Calculated properties

Crystal	Space group	Case	Theory	Remark	Result
Re3Si	Fm-3m	lattice parameters set to Ti3Si values	revTPSS	doubtful	average Fermi velocity 3.515 10⁵ m/s
V2C	P-3m1	-	r²SCAN	doubtful	average Fermi velocity 2.222 10⁵ m/s
AuV	P4/mmm	under uniaxial strain of -1.5% in the [001] direction	r²SCAN	-	average Fermi velocity 3.409 10⁵ m/s; strain energy per atom 0.709 meV per atom
Hg2PdZr	P4/mmm	-	PBEsol	doubtful	average Fermi velocity 3.887 10⁵ m/s
B2 IrAl	Pm-3m	-	LDA	doubtful	average Fermi velocity 4.277 10⁵ m/s
Bi2In	P6/mmm	under uniaxial strain of +0.8% in the [1-100] direction	optB88-vdW	doubtful	average Fermi velocity 10.02 10⁵ m/s
ZrNbMn2	P4/mmm	-	MGGAC	doubtful	average Fermi velocity 4.493 10⁵ m/s
GaRu3	Fm-3m	lattice parameters set to Co3Ga values	r²SCAN	-	average Fermi velocity 2.363 10⁵ m/s
Au2Ti	I4/mmm	-	AM05	-	average Fermi velocity 1.759 10⁵ m/s
InW3	P4/mmm	-	r²SCAN	doubtful	average Fermi velocity 4.489 10⁵ m/s
Pt3Nb	I4/mmm	+2.4% isotropic strain within the (001) plane	LDA	-	average Fermi velocity 4.386 10⁵ m/s
P	I4/mmm	-	GW (G0W0@PBE)	doubtful	average Fermi velocity 12.39 10⁵ m/s
BiIn	P4/mmm	-	LDA	doubtful	average Fermi velocity 8.311 10⁵ m/s
InCuSb	I4mm	lattice parameters set to AgInSb values	PBEsol	doubtful	average Fermi velocity 8.467 10⁵ m/s
RuMoNb2	P4/mmm	lattice parameters set to Nb2MoCo values	PBEsol	doubtful	average Fermi velocity 3.675 10⁵ m/s
CdZr2Mo	P4/mmm	-	PBEsol	doubtful	average Fermi velocity 3.624 10⁵ m/s